DFT results

Q: What does r2SCAN meta-GGA give for Au2ZnSiS4 (Pmn21, orthorhombic)?
A: The mean atomic volume is 21.2 A^3/atom.

Experimentally, HfTiO4 (orthorhombic, Pbcn) has an optical gap of 3.42 eV (nanostructure, nanocrystalline sputtered film, allowed indirect transition, optical transmission).
Q: What does DD-r2SCANH give for HfTiO4 (P21/m) (on the lattice of HfSnO4)?
A: The calculated VBM–CBM gap is 4.81 eV.